First-principles data

Within r2SCAN with semicore states, a Zn atom (bonded to 4 O at 1.92 to 2.13 Å) in amorphous oxide with a metal composition of In:Ga:Zn = 2:2:1 (defect-free, quenched sample 8) (remark: such values missed their lab check; a learned potential made the glass) is found to have a ⁶⁷Zn quadrupole coupling C_Q (eQV_zz/h) of 30.7 MHz.
The reaction HBr(g) → HBr(surface, split or whole) on initially clean AlN(10-10) with 6.5 adsorbed HBr molecules per nm² (0.93 nm² cell) was studied in HSE06//r2SCAN+rVV10 (remark: not checked against measurements), where its avg. reaction energy, zero to current coverage equals -2.78 eV and its mean ΔE_rxn from 4.3 nm⁻² up to this coverage equals -1.71 eV.
Within r2SCAN+rVV10, HCl adsorption on fluorinated rutile-phase GeO2(110) (5.6 F_t and 5.6 F_br per nm²) (coverage 0.93 per nm², intact) is found to have a d_min(H_ads···F_surf), nonbonded of 2.22 Å and a largest-magnitude change in Cl-H bond length on adsorption (signed) of 0.007 Å.
Within transition-state theory on optB88-vdW//r2SCAN+rVV10, the reaction HfCp(NMe2)3 → Hf(C5H5)(NMe2)2* + NMe2* (HfCp(NMe2)3 = (cyclopentadienyl)tris(dimethylamido)hafnium) at a full inhibitor layer of methanethiol (bound by MeSH → CH3S* + ½ H2; 6.3 per nm²), less one molecule per cell, on bare (0001) face of ruthenium (1.57 nm² cell, gas at 10 Pa) (remark: not checked against measurements; the inhibitors move aside, over an unknown barrier; with estimated vibrations) is found to have a decadic logarithm of the rate coefficient in s⁻¹ for reaction out of the adsorbed state at 250 °C of -13.5.
Within r2SCAN, a Ga atom (bonded to 4 O; 3.44 Å from the defect) at interstitial H (charge -1; as H on metal; nearest metals In at 1.9 Å, In at 2.3 Å, In at 2.9 Å, Ga at 3.1 Å and Ga at 3.4 Å) in amorphous oxide with a metal composition of In:Ga:Zn = 10:1:1 (remark: not checked against measurements; a learned potential made the glass; usually not the lowest form at this charge; without the cell's charged background, about 0.2 eV higher per unit of positive charge; with the core hole its sign may differ) is found to have an initial-state Ga 1s core-level binding energy shift relative to the Ga average in the defect-free film of 0.35 eV and an initial-state Ga 1s core-level shift (CLS) from the same atom's binding energy in the pristine structure of 0.04 eV.
Within ωB97M-V//ωB97X-D3(BJ), the gas-phase ligand exchange Ga(CH3)3 + Zn(C2H5)2 → Ga(C2H5)(CH3)2 + Zn(C2H5)(CH3) (remark: not checked against measurements) is found to have an enthalpy change from reactants to products at 298 K of -6.8 kJ mol⁻¹, a Gibbs free energy change for the reaction at 100 °C and 1 bar of -11.9 kJ mol⁻¹, a Gibbs free energy change for the reaction at 200 °C and 1 bar of -13.4 kJ mol⁻¹, a Gibbs free energy change for the reaction at 300 °C and 1 bar of -14.8 kJ mol⁻¹ and a Gibbs free energy change for the reaction at 400 °C and 1 bar of -16.3 kJ mol⁻¹.
missing O atom with 2 F atoms added, near the boundary of amorphous Al2O3 on amorphous In3GaZn2O8 (6.7 Å into the amorphous In3GaZn2O8 from interface 2) was studied in r2SCAN (remark: one site in one model; the defect moves or rebonds away from this site; a lower structure may be missing; not checked against measurements), where its binding energy (positive if bound) relative to 2 separate atoms of interstitial F 5.9 Å into the amorphous In3GaZn2O8, Fermi level at the VBM of amorphous In3GaZn2O8 equals -0.25 eV, its interstitial-F binding energy (positive if bound) relative to 2 separate F_i 5.9 Å into amorphous In3GaZn2O8, Fermi energy at the a-In3GaZn2O8 gap center equals -0.25 eV and its binding energy, positive = bound, referenced to 2 separate F interstitial atoms 5.9 Å into the amorphous In3GaZn2O8, at EF = EC(a-In3GaZn2O8) equals -0.25 eV.
Within ωB97X-D3(BJ), gaseous RuCl2(CO)4⁺ (doublet, cation of: tetracarbonyldichlororuthenium) is found to have a r(Ru-Cl) (center to ligand) of 2.387 Å, a distance from the Ru centre to the nearest ligand C atom of 1.931 Å, a longest center-to-ligand Ru–C distance of 2.007 Å, a minimum bond angle θ(C–Ru–C) of 92 °, a ∠(C–Ru–C)_max of 175 ° and a θ_min(C–Ru–Cl) of 88 °.
SrPt3Al2 (P6/mmm) was studied in PBEsol + Boltzmann transport (remark: the same calculation in r2SCAN missed its lab check; the lattice has imaginary phonons at 295 K in one or more functionals), where its phonon-limited electrical resistivity along a at 295 K equals 26.8 μΩ-cm, its ρph along the c axis at 295 K equals 5.09 μΩ-cm and its directionally averaged electron-phonon resistivity at 295 K equals 11.1 μΩ-cm.
the gas-phase reaction SnMe3(CH2tBu) → SnMe3 + CH2tBu was studied in a collision-limit estimate on PBE0-D3(BJ) (remark: not checked against measurements), where its upper-limit estimate of log10(k∞ / s⁻¹) at T = 200 °C equals -9.9, its upper-limit estimate of log10(k∞ / s⁻¹) at T = 300 °C equals -4.6 and its upper-limit estimate of log10(k∞ / s⁻¹) at T = 400 °C equals -1.0.
the aqueous conversion of [WO3(C2H4NO2)(OH)]²⁻ (octahedral, singlet, ligand bound by 1 amine N and 1 carboxyl O) to [WO3(C2H4NO2)(OH)]²⁻ (trigonal bipyramidal, singlet, ligand bound by 1 amine N) (ligand, in any protonation state: glycinate) was studied in ωB97M-V/SMD//B3LYP-D4 with 12 explicit outer waters and a learned potential's vibrations (remark: not checked against measurements; unsure by about 10 kJ/mol), where its standard Gibbs free energy change at 25 °C equals 50.0 kJ mol⁻¹.
Within optB88-vdW on rev-vdW-DF2 geometries, an ordered monolayer of the amine C4H11N (R-NH2 → RNH2*, R = butyl) on bare Cu(111) (remark: this kind of calculation missed its lab check; at one density or more, not every molecule is bonded to the surface) is found to have an energetically most favorable coverage on a per-molecule basis (out of 3.64, 4.55 and 5.21) of 3.64 molecules/nm².